Calculations on Rh2In2Sn (P-3m1) with HSE06 hybrid DFT yield an electronic DOS in a window of about ±0.2 eV centered on the Fermi energy of 0.331 states/eV per atom, a VRH shear modulus G of 56.41 GPa, a VRH-averaged elastic modulus E of 148.9 GPa, an elastic stiffness constant C11 of 209.6 GPa, an elastic stiffness constant C12 of 105.6 GPa and an elastic stiffness constant C13 of 95.61 GPa.